Calculated properties

1. rhodium silicide (RhSi) (Pnma), vacancy-mediated sodium diffusion, substitutional on the Si site, paired with a Si vacancy, b < a < c setting, chemical potentials limited by the elemental phases or spontaneous vacancy formation, competing compounds neglected: r²SCAN (remark: this method missed its lab check; diffusion in real samples may be far faster) Ea for diffusion, equilibrium cv, Rh-rich 2.02 eV, Ea for diffusion, equilibrium cv, Si-rich 3.71 eV